Simulation summary

Crystal	Space group	Theory	C44 [GPa]	Hill-averaged Poisson ratio
AuCuIn2	P-3m1	PET-MAD-S 1.6 (machine-learned potential)	29.48	0.424